First-principles data

At the ωB97X-D3(BJ) level, the product complex of the gas-phase ligand exchange Nb(CH3O)5 + Al(CH3)3 → Nb(CH3O)4(CH3) + Al(CH3O)(CH3)2 (singlet) shows an Al–O distance (bond formed in the reaction) of 1.82 Å and a bond order (Mayer) of the Al–O bond formed on going from reactants to products of 0.63.
At the B3LYP-D4/C-PCM level, the first transition state in the aqueous cleavage of the Al-O bond of Al(OH)F(H2O)-OAl(OH)2(H2O) (a cluster model of Al2O3) by HF2⁻ (3 further explicit waters, etchant at 1 mol/L, a path on which the metal first binds the new group; at this point: Al-F forms and H transfer) shows a length of the Al–O bond to the leaving group of 1.875 Å, a magnitude of the imaginary vibrational frequency of 68 cm-1, a bond-forming Al–F distance of 2.650 Å and a bond angle between the attacking and departing groups of 76 deg.
At the B3LYP-D4/C-PCM level, aqueous-phase Al(OH)2(H2O)-OAl(OH)2(H2O) (before any attack on the bond shown by the dash, its lowest tautomer has a proton moved) shows a length of the Al–O bond to the leaving group of 1.843 Å.
According to B3LYP-D4/C-PCM, the third transition state in the aqueous cleavage of the Al-O bond of AlF2(H2O)-OAl(OH)2(H2O) (a cluster model of Al2O3) by H2O2 (keeping its O-O bond) (3 further explicit waters, etchant at 1 mol/L, a path on which the metal first binds the new group; at this point: Al-O breaks) has a length of the Al–O bond to the leaving group of 2.734 Å and a magnitude of the imaginary vibrational frequency of 82 cm-1.
According to ωB97X-D3(BJ), the reactant complex of the gas-phase reaction Al(CH3CH(CH3)O)(CH3)2 + Si(NH2)4 → Al(NHSi(NH2)3)(CH3)2 + CH3CH(CH3)OH (singlet; second reactant: a molecular model of an amino group; surface modeled: silicon nitride) has an Al-O internuclear distance for the bond broken in going from reactants to products of 1.75 Å, an Al-O MBO (bond broken on reaction) of 0.93, a H-N internuclear distance for the bond broken in going from reactants to products of 1.02 Å, a H-N MBO (bond broken on reaction) of 0.91, an Al–N distance (bond formed in the reaction) of 3.43 Å and a bond order (Mayer) of the Al–N bond formed on going from reactants to products of 0.02.
According to B3LYP-D4/C-PCM, the third transition state in the aqueous cleavage of the Al-O bond of Al(OH)2(H2O)-OSi(OH)3 (a cluster model of a silicate of Al) by H2O2 (keeping its O-O bond) (3 further explicit waters, etchant at 1 mol/L, a path on which the metal first binds the new group; at this point: H transfer) has a length of the Al–O bond to the leaving group of 1.864 Å and a magnitude of the imaginary vibrational frequency of 561 cm-1.
According to B3LYP-D4/C-PCM, the first transition state in the aqueous cleavage of the Al-O bond of Al(OH)2(H2O)-OSi(OH)3 (a cluster model of a silicate of Al) by HF2⁻ with NH4⁺ (3 further explicit waters, etchant at 1 mol/L, its parts already together, a path on which the metal first binds the new group; at this point: Al-F forms and H transfer) has a length of the Al–O bond to the leaving group of 1.749 Å, a magnitude of the imaginary vibrational frequency of 134 cm-1, a bond-forming Al–F distance of 2.606 Å and a bond angle between the attacking and departing groups of 81 deg.
According to ωB97X-D3(BJ), gaseous Al(OAc)2⁺ (singlet, cation of: bis(acetato)aluminium) has a central atom–ligand distance d(Al–O) of 1.812 Å, a smallest ∠(O–Al–O) of 73 deg and a maximum O–Al–O valence angle of 130 deg.
At the B3LYP-D4/C-PCM level, the second intermediate in the aqueous cleavage of the Al-O bond of [Al(OH)3-OSi(OH)3]⁻ (a cluster model of a silicate of Al) by HF (3 further explicit waters, etchant at 1 mol/L, a path on which the metal first binds the new group; at this point: with the bond whole and a new group other than water on the metal) shows a length of the Al–O bond to the leaving group of 2.127 Å, a length of the new Al-F bond of 1.780 Å and a ∠(new ligand–central atom–leaving group) of 180 deg.
According to ωB97X-D3(BJ), the product complex of the gas-phase ligand exchange Cu(P(CH3)3)(acac) + AlH3 → CuH(P(CH3)3) + AlH2(acac) (singlet; acac: acetylacetonate) has an Al–O distance (bond formed in the reaction) of 1.85 Å and a bond order (Mayer) of the Al–O bond formed on going from reactants to products of 1.28.
According to ωB97X-D3(BJ), the product complex of the gas-phase reaction Al(CH3CH(CH3)O)(CH3)2 + Si(OH)(OSiH3)3 → Al(OSi(OSiH3)3)(CH3)2 + CH3CH(CH3)OH (singlet; second reactant: a molecular model of a lone silanol; surface modeled: silica) has an Al-O internuclear distance for the bond broken in going from reactants to products of 1.96 Å, an Al-O MBO (bond broken on reaction) of 0.51, a H-O internuclear distance for the bond broken in going from reactants to products of 2.69 Å, a H-O MBO (bond broken on reaction) of 0.00, an Al–O distance (bond formed in the reaction) of 1.77 Å and a bond order (Mayer) of the Al–O bond formed on going from reactants to products of 0.89.
According to PBE0-D3(BJ), gaseous Al(CH3CH(CH3)O)(N(CH3)2)2 has an Al-L bond length (L = O donor atom, central Al) of 1.69 Å, an Al-L bond length (L = N donor atom, central Al) of 1.775 Å, an intrinsic atomic orbital (IAO) charge on the central Al of 1.27 e and a net Bader charge on the Al center of 2.46 e.
According to ωB97X-D3(BJ), an intermediate of the gas-phase ligand exchange Ir(acac)(CO)2 + AlCl3 → IrCl(CO)2 + Al(acac)Cl2 (singlet, with both the old and the new bonds; acac: acetylacetonate) has an Al–O distance (bond formed in the reaction) of 1.89 Å and a bond order (Mayer) of the Al–O bond formed on going from reactants to products of 1.22.
According to B3LYP-D4/C-PCM, the second transition state in the aqueous cleavage of the Al-O bond of Al(OH)2(H2O)-OAl(OH)2(H2O) (a cluster model of Al2O3) by H2O2 (keeping its O-O bond) (3 further explicit waters, etchant at 1 mol/L, a path on which the metal first binds the new group; at this point: H transfer) has a length of the Al–O bond to the leaving group of 1.843 Å and a magnitude of the imaginary vibrational frequency of 424 cm-1.
At the B3LYP-D4/C-PCM level, the third transition state in the aqueous cleavage of the Al-O bond of Al(OH)2(H2O)-OSi(OH)3 (a cluster model of a silicate of Al) by HF2⁻ with NH4⁺ (3 further explicit waters, etchant at 1 mol/L, its parts already together, a path on which the metal first binds the new group; at this point: H transfer) shows a length of the Al–O bond to the leaving group of 1.962 Å and a magnitude of the imaginary vibrational frequency of 476 cm-1.
According to B3LYP-D4/C-PCM, the first intermediate in the aqueous cleavage of the Al-O bond of [Al(OH)3-OSi(OH)3]⁻ (a cluster model of a silicate of Al) by HF with H3O⁺ (3 further explicit waters, etchant at 1 mol/L, its parts already together, a path on which the metal first binds the new group; at this point: with the bond whole and a new group other than water on the metal) has a length of the Al–O bond to the leaving group of 1.729 Å, a length of the new Al-F bond of 1.699 Å and a ∠(new ligand–central atom–leaving group) of 112 deg.